[PET-OMat-S (machine-learned potential)] La2Cu2In in Immm: shear modulus (VRH average) = 19.95 GPa, VRH-averaged elastic modulus E = 53.18 GPa, Hill-averaged Poisson ratio = 0.333, longitudinal sound velocity v_l (polycrystalline) = 3.327 km/s, polycrystalline shear wave velocity = 1.665 km/s, Θ_D (elastic) = 192.8 K
[TM] In2B4N3P3 in C222: density of states N(E) averaged over approximately E_F ± 0.4 eV = 0.168 states/eV per atom
[PET-OMat-S (machine-learned potential)] Hf2TaIn in P4/mmm: atomic volume = 21.1 A^3/atom
[HSE06 hybrid DFT] Cs2PbF6 in P-3m1, at 1.5 GPa: computed VBM–CBM gap = 5.92 eV